DFT results

Calculations on CaSrNI in P3̄m1 with AM05 yield an elastic constant C33 of 90.95 GPa, an elastic constant C44 of 26.59 GPa, a Poisson's ratio (Hill average) of 0.240, a longitudinal speed of sound in a polycrystal of 4.402 km/s, a transverse speed of sound in a polycrystal of 2.575 km/s and an elastic Debye temperature of 293.0 K.
With DFT (r2SCAN), we obtain for Sr₂BaS₃ in P3̄m1 an elastic constant C33 of 83.23 GPa, an elastic constant C44 of 39.14 GPa, a Poisson's ratio (Hill average) of 0.238, a longitudinal speed of sound in a polycrystal of 4.869 km/s, a transverse speed of sound in a polycrystal of 2.854 km/s and an elastic Debye temperature of 305.2 K.